Computed values

HSE06 gives a (10-10)-oriented slab of intermetallic TiNbNi2Zn2 (thickness of about 15 Å, with substitution of the outermost Ni by Co) a net spin moment of 0.1 μ_B/atom.

r²SCAN gives a (001) film of Fe5Co6Al (about 12 Å thick ({110} on the underlying cubic axes), with Ir for the outermost Co) a net spin moment of 1.9 μ_B/atom.

r²SCAN predicts that the (0001) intermetallic Ru3Co surface (#194) (film thickness 4.2 Å) has a net spin moment of 0.9 μ_B/atom.

r²SCAN gives the (001) intermetallic HfCrAl4 surface (#51) (film thickness 19.7 Å) a net spin moment of 0.4 μ_B/atom.